Simulation summary

formula & system & functional & remark & result \\
\hline
vacuum-separated ZrO2 (110) slab containing 6 cation planes and constructed from the tetragonal structure (space group P42/nmc) & indexed on a 3.6 × 3.6 × 5.2 Å cell, with 1 H2O taken up on each face per 26 Å² cell & r²SCAN+rVV10 & not checked against measurements; it may have no barrier to the lower form; sensitive to the arrangement of H; only metastable & interplanar spacing of cation planes 1 and 2, indexed from the surface with the higher vacuum energy level 2.571 Å; interplanar spacing of cation planes 2 and 3, indexed from the surface with the higher vacuum energy level 2.546 Å; interplanar spacing of cation planes 3 and 4, indexed from the surface with the higher vacuum energy level 2.544 Å; interplanar spacing of cation planes 4 and 5, indexed from the surface with the higher vacuum energy level 2.563 Å; interplanar spacing of cation planes 5 and 6, indexed from the surface with the higher vacuum energy level 2.531 Å \\
a free-standing (100) film of 6 cation layers cut from polar orthorhombic (Pca21) HfO2 & polar axis c, with 2 H2O taken up on each face per 25 Å² cell & r²SCAN+rVV10 & not checked against measurements & cation layer 1–2 spacing (surface layer = 1, avg. of both sides) 2.634 Å; cation layer 2–3 spacing (surface layer = 1, avg. of both sides) 2.616 Å; cation layer 3–4 spacing (surface layer = 1, avg. of both sides) 2.615 Å \\
a free-standing (110) film of 12 cation layers cut from tetragonal (P42/nmc) Hf0.5Zr0.5O2 & indexed on a 3.6 × 3.6 × 5.2 Å cell, Hf and Zr in alternate planes, bare & r²SCAN+rVV10 & not checked against measurements; it may have no barrier to the lower form; only metastable & interplanar spacing of cation planes 1 and 2, indexed from the surface with the higher vacuum energy level 2.708 Å; interplanar spacing of cation planes 2 and 3, indexed from the surface with the higher vacuum energy level 2.573 Å; interplanar spacing of cation planes 3 and 4, indexed from the surface with the higher vacuum energy level 2.557 Å; interplanar spacing of cation planes 4 and 5, indexed from the surface with the higher vacuum energy level 2.547 Å; interplanar spacing of cation planes 5 and 6, indexed from the surface with the higher vacuum energy level 2.538 Å; interplanar spacing of cation planes 6 and 7, indexed from the surface with the higher vacuum energy level 2.534 Å \\